Simulation summary

r2SCAN+rVV10//rev-vdW-DF2 predicts that CCHC adsorbed on Co(0001) (remark: the same calculation in rev-vdW-DF2 missed its lab check) has a formation energy (against CH4(g) and H2(g)) of 5.08 eV.
r2SCAN+rVV10 predicts that Ru4 cluster adsorbed on clean AlN(10-10) (no reaction with the surface) (remark: this method missed its lab check; a larger cell may hold a lower, longer shape; its magnetic state differs between methods) has an energy of the heaped or upright form less the flat-lying form of 0.41 eV.